First-principles data

## amorphous SiO2, one H2 molecule
transition-state theory on r2SCAN+rVV10 results
remark: not checked against measurements; a learned potential made the glass; uncertain by an order of magnitude or more; in some cells one of the path's saddles is unconfirmed, so the barrier may be too low
log10 of the permeation coefficient in mol/(m·s·Pa) (low-pressure limit, 25 °C, median of 5 cells): -18.9